Calculated properties

Crystal	Space group	Theory	Remark	net magnetic moment μ [μB per atom]
TiBeB	P-6m2	r²SCAN	-	0.00
tetragonal Rh2YbB2C	I4/mmm, no. 139	r²SCAN	-	0.00
orthorhombic Pb2Hg2TbNa3	Fmm2, no. 42	r²SCAN	4f moments left out	0.00
monoclinic B2S3	P2_1/c, no. 14	r²SCAN	-	0.00
hexagonal PbLu2C	P6_3/mmc, no. 194	r2SCAN+rVV10	-	0.00
cubic AlRhMg2	F-43m, no. 216	r²SCAN	-	0.00
ScOsIr6	Fm-3m	GGA-PBEsol	-	0.00
rhombohedral Sn2Al3Zn3Li12	R3m, no. 160	GGA-PBEsol	-	0.00